{"compound": "B2 ZnCu", "system": "(111) surface", "method": "r²SCAN+rVV10", "work function φ [eV]": 4.55}
{"compound": "Ru₃V₂Si", "space_group": "Cmmm", "system": "(132) surface", "method": "r2SCAN meta-GGA", "work function φ [eV]": 4.68}
{"compound": "A15 V₃Ge", "space_group": "Pm-3n", "system": "(211) surface", "method": "r2SCAN meta-GGA", "work function φ [eV]": 4.04}
{"compound": "Ti₄BN₃", "space_group": "C2/m", "system": "(31-1) surface", "method": "r2SCAN meta-GGA", "work function φ [eV]": 3.40}
{"compound": "InPt₂Y", "space_group": "P6₃/mmc", "system": "(10-12) surface", "method": "r2SCAN meta-GGA", "work function φ [eV]": 3.80}
{"compound": "Ag₂Lu", "space_group": "I4/mmm", "system": "(103) surface", "method": "r2SCAN meta-GGA", "work function φ [eV]": 3.84}
{"compound": "Ga₂AgLi₂", "space_group": "R-3m", "system": "(01-12) surface", "method": "r2SCAN meta-GGA", "work function φ [eV]": 3.29}
{"compound": "Al₂Pt₂La", "space_group": "P4/nmm", "system": "(103) surface", "method": "DFT (PBEsol)", "work function φ [eV]": 3.95}